First-principles data

Calculations on a defect pair of a Cd substitutional on Ga and a S substitutional on N in wurtzite GaN (charge 0, atom: S with 3 Ga at 2.22 to 2.23 Å and 1 Cd at 2.42 Å, part of the defect) with DFT-r2SCAN yield a S Bader charge q (ground state) of -1.01 e.
Calculations on an S atom (in CH3O3S; bonded to 3 O and C) of the adsorbed product of the step OH* + MeSO3H → O3SMe* + H2O on (001)-oriented anatase TiO2 after surface hydroxylation (4.7 × 10¹⁴ terminal OH groups/cm²) (coverage 0.78 × 10¹⁴ cm⁻²) with r2SCAN on r2SCAN+rVV10 geometries (remark: the real surface's full reconstruction is left out; the product may have lower forms) yield a ground-state QTAIM charge of S of 3.19 e, a Bader atomic charge q(S) in the core-hole final state, hole charge counted of 2.39 e and a core-hole-induced increase in the adsorbate's Bader electron count (overestimates CT) of 0.20.